formula  space group  system  method  remark  energy of adsorption per nitrogen atom from 1/2 N2, negative when bound, neglecting zero-point vibrations [eV]
cobalt monosilicide  P2_13, #198  freestanding 1.75-nm-thick (100)-oriented thin film, 32 atomic layers thick, Co/Si termination on both sides, each cut 0.87 Å above the adjacent Co/Si layer, ordered N adsorption on the top side at a coverage of 5.2 atoms/nm²  r2SCAN  not checked against measurements; magnetic here, unlike the bulk, perhaps spuriously  -0.02
molybdenum  Im-3m, #229  freestanding 1.18-nm-thick (111)-oriented thin film, slab of 13 atomic layers, ordered N adlayer (5.8 atoms/nm²) on the top surface  RPBE on rescaled r2SCAN geometries  not checked against measurements  -1.19